{"formula": "an extra Ta atom in amorphous SiO2", "case": "charge +2, Fermi level at mid-gap, mean over cells' lowest sites", "xc": "PBEsol on r2SCAN geometries", "remark": "not checked against measurements; a learned potential made the glass", "insertion energy relative to bulk Ta [eV]": 4.58, "solution energy relative to a free Ta atom [eV]": -4.35}
{"formula": "wet-chemical Ge-Si bond oxidation in SiGe (Ge(SiH3)2(OH)-SiH3 cluster) by aqueous H2O2 containing HCl", "case": "3 extra explicit H2O, preassociated etchant at 1 mol/L, multistep oxidation", "xc": "LC-ωPBE-D3(BJ)/SMD//B3LYP-D4", "remark": "this method missed its lab check", "product-complex free energy at 25 °C, referenced to the free reactants [kJ mol⁻¹]": -437.1}
{"formula": "the gas-phase protolysis SnCl4 + PH3 → Sn(PH2)Cl3 + HCl", "xc": "ωB97M-V//ωB97X-D3(BJ)", "ΔH_rxn at 298 K [kJ mol⁻¹]": 23.9, "Δ_rG(100 °C, 1 bar) [kJ mol⁻¹]": 17.4, "Δ_rG(200 °C, 1 bar) [kJ mol⁻¹]": 15.9, "Δ_rG(300 °C, 1 bar) [kJ mol⁻¹]": 14.3, "Δ_rG(400 °C, 1 bar) [kJ mol⁻¹]": 12.6}
{"formula": "m-zirconium(IV) oxide", "case": "vacancy-Nb pair (V_O–Nb_Zr), charge -2, spin 1/2, on the O site with 4 Zr at a mean 2.21 Å, about C1 symmetry, nucleus: Zr with 7 O at 2.05 to 2.28 Å, 3.47 Å from the atom with the most spin", "xc": "HSE06", "remark": "not checked against measurements", "quadrupole interaction constant eQV_zz/h for zirconium-91 [MHz]": -17.6, "asymmetry parameter η": 0.65}
{"formula": "HfZrO4", "sg": "Pc", "case": "Al on Hf's site next to W on Hf's site, polar orthorhombic phase, Hf and Zr in alternate (001) planes, charge 0, spin 1/2, about C1 symmetry, nucleus: O with 1 W at 2.04 Å, 2 Zr at 2.15 to 2.34 Å and 1 Hf at 2.31 Å, 2.04 Å from the atom with the most spin", "xc": "PBEsol on HSE06 geometries", "isotropic ¹⁷O HFCC [MHz]": 1.31, "¹⁷O anisotropic hfi parameter (A∥ − a)/2 [MHz]": -4.77, "electric quadrupole interaction constant eQV_zz/h of O-17 [MHz]": -1.90, "N↑ − N↓ in the atom's Voronoi cell [electrons]": 0.044}
{"formula": "Zr (zirconium)", "sg": "P6_3/mmc", "case": "interstitial Mn (Mn_i) diffusion", "xc": "r2SCAN", "Mn magnetic moment at the saddle point [μB]": 0.85, "saddle-point relaxation volume [Å3]": 12.9, "nearest manganese-zirconium distance at the transition state [Å]": 2.32}
{"formula": "4H-carborundum", "case": "P-Be pair (P_Si–Be_Si), 4H polytype, charge 0, C1 symmetry, local vibrational mode: the highest of 3, mostly of atoms other than the defect's P and Be, in a phonon gap", "xc": "r2SCAN", "remark": "its lab check passed, but had no case like this", "harmonic vibrational frequency [cm^-1]": 720}
{"formula": "H-passivated Si(001)-2×1", "case": "reaction CH3(g) + H* → CH4(g) (abstraction by a radical) at a surface Si atom, in-plane supercell area of 2.36 nm²", "xc": "transition-state theory on HSE06-D3(BJ)//r2SCAN+rVV10 with a ωB97M-V cluster correction", "remark": "r2SCAN+rVV10 missed its lab check on barriers", "log10 of the reaction rate per free site (s⁻¹) from the gas phase at 1 Torr and 400 °C": 3.7, "log10 of the reaction rate per free site (s⁻¹) from the gas phase at 1 Torr and 600 °C": 4.0, "log10 of the reaction rate per free site (s⁻¹) from the gas phase at 1 Torr and 800 °C": 4.2, "log10 of the reaction rate per free site (s⁻¹) from the gas phase at 1 Torr and 1000 °C": 4.4}
{"formula": "N2H4 on clean GaN(10-10)", "case": "intact molecule, surface coverage 1.01 nm^-2", "xc": "r2SCAN+rVV10", "surface preparation energy (distortion to the adsorption geometry) [eV]": 0.46, "molecular deformation energy on adsorption [eV]": 0.48, "interaction term of the adsorption energy, with adsorbate and surface in their deformed geometries [eV]": -3.09, "nonlocal correlation contribution to the adsorption energy (dispersion) [eV]": -0.26, "ΔZPVE upon adsorption [eV]": 0.08, "harmonic wavenumber of the highest-frequency adsorbate mode [cm^-1]": 3524}
{"formula": "unsupported (101) nanosheet comprising 6 cationic layers of t-HfO2 (P42/nmc)", "case": "indexed on a 3.6 × 3.6 × 5.2 Å cell, with 2 H2O taken up on each face, doped with 2 La for Hf and 1 O vacancy per 45 Å² cell, dopants in the second cation layer at the face with the lower vacuum level before doping", "xc": "r2SCAN on r2SCAN+rVV10 geometries", "remark": "not checked against measurements", "La dopant formation energy with hexagonal La2O3 as source and monoclinic HfO2 as sink [eV per La]": -0.235}
{"formula": "(V_O + 2F) defect near the interface of amorphous Al2O3 with a WSe2 monolayer", "case": "a-Al2O3 side of interface 1, d = 1.7 Å", "xc": "HSE06+D3(BJ)", "remark": "one site in one model", "net spin magnetic moment in charge state 0 [μB]": 0.00}
{"formula": "clean (100)-oriented aluminum surface", "case": "recoil ejection of Al from the surface, Al given momentum along the outward surface normal, 12 Al-Al bonds to the rest of the surface, Δz = 2.03 Å below the highest atom, 1.27 nm² cell, 0 K", "xc": "r2SCAN molecular dynamics", "remark": "this method missed its lab check on differences between elements' cohesive energies; not converged with the k-mesh; it probably has to squeeze past another atom", "threshold recoil energy [eV]": 11.8, "ratio of the recoil energy threshold to the removal energy with atoms held fixed": 2.42}